crystal  space group  method  result
Sc4GaGeN  Cmcm  DFT (r2SCAN)  solar absorptance of an opaque sample 50 %; T_lum (film thickness 10 nm) 33 %; spectral width of the hyperbolic regime 0.00 eV; average interband dielectric loss factor ε″ over the 800–2500 nm band 25
K2InSb  Pbcm  r²SCAN+rVV10  solar absorptance of an opaque sample 63 %; T_lum (film thickness 10 nm) 38 %; spectral width of the hyperbolic regime 0.00 eV; average interband dielectric loss factor ε″ over the 800–2500 nm band 7.7
Sn3Se2S  Immm  r²SCAN+rVV10  solar absorptance of an opaque sample 43 %; T_lum (film thickness 10 nm) 11 %; spectral width of the hyperbolic regime 0.00 eV; average interband dielectric loss factor ε″ over the 800–2500 nm band 21
cubic antiperovskite Ba3SnO  -  r²SCAN+rVV10  solar absorptance of an opaque sample 62 %; T_lum (film thickness 10 nm) 38 %; average interband dielectric loss factor ε″ over the 800–2500 nm band 11